Computed values

According to N12-SX, Al2O7Si2(010) (P21/c) (film thickness 4.7 Å) has an E_vac − E_CBM of 2.51 eV.

According to MACE-MPA-0 (machine-learned potential), Sc3Si2Zn4 (P-62m) has a ΔH_f of -0.55 eV/atom.

According to sX-LDA, Al3As2GaSb2 (Amm2) has a calculated band-gap energy of 0.85 eV.

According to HSE06, As2Ca6Ni(10-10) (P-62m) (film thickness 13.6 Å) (remark: doubtful: it includes the strain energy of another functional's geometry) has an E_surf of 0.41 J/m2.

According to r2SCAN, BaCa3F8O6W2 (P1) (remark: doubtful: it includes the strain energy of another functional's geometry) has a ΔH_f of -3.38 eV/atom.

At the r2SCAN level, GePd4 (Cmmm) shows an atomic volume of 15.8 Å3/atom.

At the r2SCAN level, Ir substituting for Pt in PtPd3P (C2/m) (1 in 6) shows a near-Fermi-level density of states (DOS, window half-width ≈ 0.4 eV) of 0.473 states/eV per atom.

According to PBEsol, a (110) film of ZrTaC (about 9 Å thick (on the ordered crystal's own axes)) has a WF of 3.04 eV.